First-principles data

PBE predicts that LaYH2O4 (P-1) (2 + 2 superlattice) has a formation enthalpy of -2.59 eV atom⁻¹.
PBEsol predicts that GaAlSc<sub>2</sub>N<sub>4</sub> (Cm, no. 8) ((1,1) superlattice) has a formation enthalpy of -1.36 eV atom⁻¹.
PET-OMat-S (machine-learned potential) predicts that Al<sub>4</sub>NiRhRu<sub>2</sub> (Pmm2, no. 25) has a formation enthalpy of -0.80 eV atom⁻¹.
SevenNet-0 (machine-learned potential) gives AlInB4P4As2 (P-4m2) (1 + 1 superlattice) a formation enthalpy of -0.14 eV atom⁻¹.